Simulation summary

tetragonal BiMgRb in P4/nmm, #129
functional: HSE06 with spin-orbit coupling
calculated energy band gap: 0.25 eV

monoclinic MoTaThO6 in P2_1/c, #14
functional: r²SCAN+U+rVV10
maximum local moment m_max: 1.70 Bohr magnetons
saturation magnetization: 0.00 T
lowest energy among non-FM spin configurations, referenced to FM: -22 meV per magnetic atom

cubic Pd6Ni10B in Im-3m, #229
functional: r2SCAN meta-GGA
mass per unit volume: 9.94 g/cm^3
E_hull (compound itself excluded from the hull): 130 meV atom⁻¹
cohesive energy: 4.50 eV/atom
electronic DOS g(EF): 1.07 per eV per atom

Ce3PtZrO9 in Fmmm
functional: r2SCAN meta-GGA
enthalpy of formation: -3.19 eV/atom

LiMg2Te2I in Cmc21, (010) surface
functional: r²SCAN+rVV10
E_surf: 0.29 J m-2

orthorhombic Ir3Pd2Hg3Te6 in Cmcm, #63
functional: DFT (PBEsol)
net magnetization: 0.00 μ_B/atom

monoclinic Sn3Ga16Zn5Sb24 in P2, #3
functional: r2SCAN meta-GGA
enthalpy of formation: -0.18 eV/atom

orthorhombic SnFe4Sb3 in Amm2, #38
functional: r2SCAN meta-GGA
mean atomic volume: 21.4 A^3/atom

rhombohedral Ag3LuSb2S6 in R3, #146
functional: r²SCAN+rVV10
mean atomic volume: 25.7 A^3/atom

tetragonal RuV2(0 0 1) surface in I4/mmm, #139
functional: r2SCAN meta-GGA
workfunction: 3.32 eV

cubic AlLi5HF7 in P2_13, #198
functional: r2SCAN meta-GGA
mass per unit volume: 2.44 g/cm^3
E_hull (compound itself excluded from the hull): 31 meV atom⁻¹
cohesive energy: 4.42 eV/atom

trigonal Mg2SrN2 in P-3m1, #164
functional: r2SCAN meta-GGA
shear modulus: 77 GPa
tensile modulus: 185 GPa

triclinic MoAlSb11As11Te36 in P1, #1
functional: r²SCAN+rVV10
calculated energy band gap: 0.32 eV

TiVO4 in P2/m
functional: r²SCAN+U
mass per unit volume: 3.99 g/cm^3
E_hull (compound itself excluded from the hull): 27 meV atom⁻¹

ZnAlSbTe in Pca21
functional: r²SCAN+rVV10
enthalpy of formation: -0.37 eV/atom

tetragonal Sr2Ca2Be3SO4F12 in P-4m2, #115
functional: r2SCAN meta-GGA
mass per unit volume: 3.24 g/cm^3
E_hull (compound itself excluded from the hull): 27 meV atom⁻¹
cohesive energy: 5.35 eV/atom

trigonal NbTaTe2S2 in P-3m1, #164
functional: optB86b-vdW
enthalpy of formation: -0.67 eV/atom

hexagonal Co3Sc2Si(0001) surface in P6_3/mmc, #194
functional: r2SCAN meta-GGA
workfunction: 3.34 eV

rhombohedral Bi3NiLa4S(01-18) surface in R3m, #160
functional: r2SCAN meta-GGA
adsorption energy of intact H2 (r²SCAN): -0.82 eV

monoclinic HgCu2SiSeS3 in Cm, #8
functional: r2SCAN meta-GGA
shear modulus: 29 GPa
tensile modulus: 77 GPa

Rb2Sr3Si4Te4O24 in R-3
functional: r²SCAN+rVV10
average surface energy of the equilibrium crystal shape: 0.51 J m-2
surface area fraction of the dominant form on the equilibrium crystal shape: 70 %
degree of flatness of the equilibrium particle shape: 4.57
Wulff shape elongation: 1
formation energy of a 5 nm nanoparticle: -2.170 eV/atom

tetragonal AlPt2Ru2Ti2 in I4/mmm, #139
functional: r2SCAN meta-GGA
net magnetization: 0.00 μ_B/atom

monoclinic Ti2GeO6 in C2/m, #12
functional: r²SCAN+U
mean atomic volume: 11.1 A^3/atom

hexagonal Ti5ZrHf3 in P-62m, #189
functional: DFT-LDA
B0: 123 GPa

WC-type CrC in P-6m2, (11-21) surface
functional: RPBE
DFT-RPBE adsorption energy E_ads of O: -1.12 eV
DFT-RPBE adsorption energy E_ads of N: -0.84 eV
DFT-RPBE ΔΔE_ads(N − O): 0.28 eV

tetragonal InAuTe2 in P-4m2, #115
functional: r2SCAN meta-GGA
mean atomic volume: 33.4 A^3/atom

KWO3 in Pn-3
functional: r²SCAN+rVV10
enthalpy of formation: -2.29 eV/atom

tetragonal Mo4Hf12N15 in P4/mmm, #123
functional: r2SCAN meta-GGA
mass per unit volume: 12.67 g/cm^3
E_hull (compound itself excluded from the hull): 105 meV atom⁻¹
cohesive energy: 7.05 eV/atom
electronic DOS g(EF): 0.32 per eV per atom

Mo3Se2S20 in P1
functional: r²SCAN+rVV10
net magnetization: 0.00 μ_B/atom

orthorhombic TiO2 in Cmcm, #63
functional: r²SCAN+U
enthalpy of formation: -3.23 eV/atom
experiment: TiO2 (rutile, P42/mnm): formation enthalpy -944.6 kJ/mol, or -3.2633 eV/atom (298.15 K)

monoclinic CaGe(1 0 -4) surface in P2_1/c, #14
functional: r2SCAN meta-GGA
E_surf: 0.65 J m-2

orthorhombic TiGa2Li2GeO8(0 0 1) surface in P222_1, #17
functional: r2SCAN meta-GGA
E_surf: 1.09 J m-2